At the r2SCAN+rVV10 level, the reaction NMe3 → C3H8N* + H* (by C-H scission; NMe3 = trimethylamine) on bare tungsten(110) (1.13 nm² cell) shows a d_TS(C–H) of the bond cleaved in the reaction of 1.46 Å, a TS imaginary frequency (lower bound) of 1076 cm^-1 and a zero-point vibrational energy (ZPVE) correction to the transition-state energy vs separated reactants of -0.12 eV. At the r2SCAN+rVV10 level, the reaction HCOOH → CHO2* + H* (by C-H scission) on bare Mo(110) (1.12 nm² cell) shows a d_TS(C–H) of the bond cleaved in the reaction of 1.41 Å, a TS imaginary frequency (lower bound) of 548 cm^-1 and a zero-point vibrational energy (ZPVE) correction to the transition-state energy vs separated reactants of -0.14 eV. According to r2SCAN+rVV10, the reaction IiPr → C9H15N2* + H* (by C-H scission, on the surface's metal atoms; IiPr = 1,3-diisopropylimidazol-2-ylidene) on clean (100) surface of TiN (1.16 nm² cell) has a d_TS(C–H) of the bond cleaved in the reaction of 1.62 Å, a TS imaginary frequency (lower bound) of 964 cm^-1 and a zero-point vibrational energy (ZPVE) correction to the transition-state energy vs separated reactants of -0.17 eV. At the r2SCAN+rVV10 level, the reaction aniline → C6H6N* + H* (by C-H scission) on bare NiSi(010), in the setting Pnma, whose b is the shortest axis (1.13 nm² cell) (remark: the slab has a lower form) shows a d_TS(C–H) of the bond cleaved in the reaction of 1.33 Å and a TS imaginary frequency (lower bound) of 795 cm^-1. At the r2SCAN+rVV10 level, the reaction HfCpCl3 → C5H4Cl3Hf* + H* (by C-H scission; HfCpCl3 = trichloro(cyclopentadienyl)hafnium) on bare ruthenium(0001) (1.01 nm² cell) shows a d_TS(C–H) of the bond cleaved in the reaction of 1.53 Å, a TS imaginary frequency (lower bound) of 932 cm^-1 and a zero-point vibrational energy (ZPVE) correction to the transition-state energy vs separated reactants of -0.20 eV. According to r2SCAN+rVV10, the reaction Zr(NMe2)4 → C8H23N4Zr* + H* (by C-H scission; Zr(NMe2)4 = tetrakis(dimethylamido)zirconium) on bare cobalt(0001) (0.84 nm² cell) (remark: crowded by its periodic images) has a d_TS(C–H) of the bond cleaved in the reaction of 1.48 Å, a TS imaginary frequency (lower bound) of 788 cm^-1 and a zero-point vibrational energy (ZPVE) correction to the transition-state energy vs separated reactants of -0.08 eV. At the r2SCAN+rVV10 level, the reaction CH3* + H* → CH4(g) (recombinative desorption) at two bonded surface atoms (Ga-CH3 and As-H) on otherwise clean GaAs(111)A-2×2 (1.66 nm² cell) shows a d(C–H) at the TS (bond formed) of 1.63 Å, a d(Ga–C) at the TS (bond cleaved) of 2.14 Å, a d(As–H) at the TS (bond cleaved) of 1.78 Å and a lower bound on ν_imag at the transition state of 1010 cm^-1. At the r2SCAN+rVV10 level, the reaction NMe3 → C3H8N* + H* (by C-H scission; NMe3 = trimethylamine) on bare copper(111) (0.88 nm² cell) shows a d_TS(C–H) of the bond cleaved in the reaction of 2.03 Å, a TS imaginary frequency (lower bound) of 76 cm^-1 and a zero-point vibrational energy (ZPVE) correction to the transition-state energy vs separated reactants of -0.15 eV.